Calculated properties

Within LAK on r²SCAN geometries, 3C-SiC (F-43m) with Ga on 3.12% of the C sites (1.5×10²¹ cm⁻³) (periodic array of neutral dopants, at the undoped r2SCAN lattice, no spin-orbit coupling) (remark: not checked against measurements; the valence band edge is ill-defined) is found to have a theoretical mean energy of the second-lowest minority-spin impurity band in the gap (above the valence band edge) of 1.23 eV, a theoretical bottom of the second-lowest minority-spin impurity band in the gap (above the valence band edge) of 1.12 eV, a theoretical top of the second-lowest minority-spin impurity band in the gap (above the valence band edge) of 1.41 eV, a filling of the second-lowest minority-spin impurity band in the gap of 52 %, a share on Ga of the second-lowest minority-spin impurity band in the gap of 30 % and a share on Ga's neighbors of the second-lowest minority-spin impurity band in the gap of 26 %.

Within HSE06 on r²SCAN geometries, P63mc GaN containing 1.2×10²¹ cm⁻³ of Ge_N substitutional defects (2.78% of N sites) (regularly spaced neutral dopants, constrained to the pristine r2SCAN cell, no SO coupling) (remark: not checked against measurements) is found to have a theoretical mean energy of the second-lowest minority-spin impurity band in the gap (above the valence band edge) of 1.47 eV, a theoretical bottom of the second-lowest minority-spin impurity band in the gap (above the valence band edge) of 1.25 eV, a theoretical top of the second-lowest minority-spin impurity band in the gap (above the valence band edge) of 2.14 eV, a filling of the second-lowest minority-spin impurity band in the gap of 75 %, a share on Ge of the second-lowest minority-spin impurity band in the gap of 33 % and a share on Ge's neighbors of the second-lowest minority-spin impurity band in the gap of 29 %.

Within DFT (r2SCAN), 4H-SiC (P63mc) with Al on 6.25% of the C sites (3.0×10²¹ cm⁻³) (periodic array of neutral dopants, site beside 4 Si (hexagonal), at the undoped r2SCAN lattice, site symmetry 3m, no spin-orbit coupling) (remark: not checked against measurements; another form is close in energy, and other methods may prefer it) is found to have a theoretical mean energy of the second-lowest minority-spin impurity band in the gap (above the valence band edge) of 1.46 eV, a theoretical bottom of the second-lowest minority-spin impurity band in the gap (above the valence band edge) of 0.99 eV, a theoretical top of the second-lowest minority-spin impurity band in the gap (above the valence band edge) of 2.66 eV, a filling of the second-lowest minority-spin impurity band in the gap of 93 %, a share on Al of the second-lowest minority-spin impurity band in the gap of 22 % and a share on Al's neighbors of the second-lowest minority-spin impurity band in the gap of 33 %.

P63mc GaN containing 1.2×10²¹ cm⁻³ of Si_N substitutional defects (2.78% of N sites) (regularly spaced neutral dopants, constrained to the pristine r2SCAN cell, no SO coupling) was studied in DFT (r2SCAN) (remark: not checked against measurements; the valence band edge is ill-defined), where its theoretical mean energy of the second-lowest minority-spin impurity band in the gap (above the valence band edge) equals 1.22 eV, its theoretical bottom of the second-lowest minority-spin impurity band in the gap (above the valence band edge) equals 1.10 eV, its theoretical top of the second-lowest minority-spin impurity band in the gap (above the valence band edge) equals 1.41 eV, its filling of the second-lowest minority-spin impurity band in the gap equals 12 %, its share on Si of the second-lowest minority-spin impurity band in the gap equals 22 % and its share on Si's neighbors of the second-lowest minority-spin impurity band in the gap equals 28 %.

P63mc GaN containing 2.7×10²¹ cm⁻³ of Si_N substitutional defects (6.25% of N sites) (regularly spaced neutral dopants, constrained to the pristine r2SCAN cell, no SO coupling) was studied in HSE06 on r²SCAN geometries (remark: not checked against measurements; the valence band edge is ill-defined), where its theoretical mean energy of the second-lowest minority-spin impurity band in the gap (above the valence band edge) equals 1.15 eV, its theoretical bottom of the second-lowest minority-spin impurity band in the gap (above the valence band edge) equals 0.84 eV, its theoretical top of the second-lowest minority-spin impurity band in the gap (above the valence band edge) equals 2.78 eV, its filling of the second-lowest minority-spin impurity band in the gap equals 89 %, its share on Si of the second-lowest minority-spin impurity band in the gap equals 25 % and its share on Si's neighbors of the second-lowest minority-spin impurity band in the gap equals 31 %.

Within DFT (r2SCAN), P63mc GaN containing 2.7×10²¹ cm⁻³ of Ge_N substitutional defects (6.25% of N sites) (regularly spaced neutral dopants, constrained to the pristine r2SCAN cell, no SO coupling) (remark: not checked against measurements; the valence band edge is ill-defined) is found to have a theoretical mean energy of the second-lowest minority-spin impurity band in the gap (above the valence band edge) of 1.02 eV, a theoretical bottom of the second-lowest minority-spin impurity band in the gap (above the valence band edge) of 0.75 eV, a theoretical top of the second-lowest minority-spin impurity band in the gap (above the valence band edge) of 2.24 eV, a filling of the second-lowest minority-spin impurity band in the gap of 84 %, a share on Ge of the second-lowest minority-spin impurity band in the gap of 31 % and a share on Ge's neighbors of the second-lowest minority-spin impurity band in the gap of 27 %.

Within DFT (r2SCAN), 4H-SiC (P63mc) with N on 2.78% of the Si sites (1.3×10²¹ cm⁻³) (periodic array of neutral dopants, site beside 4 C (quasi-cubic), at the undoped r2SCAN lattice, site symmetry m, no spin-orbit coupling) (remark: not checked against measurements; another form is close in energy, and other methods may prefer it; the valence band edge is ill-defined) is found to have a theoretical mean energy of the second-lowest minority-spin impurity band in the gap (above the valence band edge) of 2.07 eV, a theoretical bottom of the second-lowest minority-spin impurity band in the gap (above the valence band edge) of 1.65 eV, a theoretical top of the second-lowest minority-spin impurity band in the gap (above the valence band edge) of 2.34 eV, a filling of the second-lowest minority-spin impurity band in the gap of 0.0 %, a share on N of the second-lowest minority-spin impurity band in the gap of 28 % and a share on N's neighbors of the second-lowest minority-spin impurity band in the gap of 31 %.

3C-SiC (F-43m) with In on 1.56% of the C sites (7.6×10²⁰ cm⁻³) (periodic array of neutral dopants, at the undoped r2SCAN lattice, no spin-orbit coupling) was studied in LAK on r²SCAN geometries (remark: not checked against measurements), where its theoretical mean energy of the second-lowest minority-spin impurity band in the gap (above the valence band edge) equals 1.90 eV, its theoretical bottom of the second-lowest minority-spin impurity band in the gap (above the valence band edge) equals 1.76 eV, its theoretical top of the second-lowest minority-spin impurity band in the gap (above the valence band edge) equals 2.07 eV, its filling of the second-lowest minority-spin impurity band in the gap equals 52 %, its share on In of the second-lowest minority-spin impurity band in the gap equals 31 % and its share on In's neighbors of the second-lowest minority-spin impurity band in the gap equals 26 %.